orthorhombic CuInS₂ [Pna2₁], (010) surface plane, thickness t = 15.5 Å; DFT-r2SCAN; surface energy γ: 0.50 J m-2